DFT results

## WMo3Se8 [P-6m2], +0.75% uniaxial strain along [11-20]
HSE06+D3(BJ) results
calculated direct gap E_g,dir: 1.860 eV
strain energy E_s: 0.698 meV/atom
σ (uniaxial, tension positive): 1.556 GPa

## Co1 Pt1 Si2 Sr2 [P-4m2, no. 115]
HSE results
calculated band gap: 0.00 eV

## Mg3 S1 Se2 [P3m1, no. 156]
GGA-PBEsol results
heat of formation: -1.28 eV atom⁻¹

## Sr2AgAuCo2Si4 [C222]
r²SCAN results
remark: without LO-TO splitting
highest Γ-point phonon frequency: 344 cm-1

## Au1 Mg1 Se4 Zn2 [I-42m, no. 121], (001) plane strained biaxially by +2.4%, remaining dimensions unchanged
r²SCAN results
mean NN distance: 2.518 Å
shortest Zn nearest-neighbour distance: 2.487 Å
longest center-to-vertex distance in the Zn coordination polyhedron: 2.487 Å

## Al1 Co1 Nb1 Ni1 [F-43m, no. 216], under 6 GPa
HSE results
remark: doubtful; without LO-TO splitting
highest Γ-point phonon frequency: 320 cm-1

## Na1 S2 Y1 [R3m, no. 160]
PET-OMat-S (machine-learned potential) results
heat of formation: -1.83 eV atom⁻¹

## YAsO3 [R3m]
GGA-PBEsol results
heat of formation: -2.48 eV atom⁻¹